Formula, Space group, Theory, Volume [Å³/atom]
Pd3 Te2, "Ibam, no. 72", r2SCAN, 20.0
Ge1 Mn9 Si2, "P-3m1, no. 164", r2SCAN+rVV10, 12.5
Ag1 Ca2 Cu2, "C2/c, no. 15", r2SCAN+D3(BJ), 20.6
Cu4 Ni1, "I4/mmm, no. 139", EAM (force field), 11.7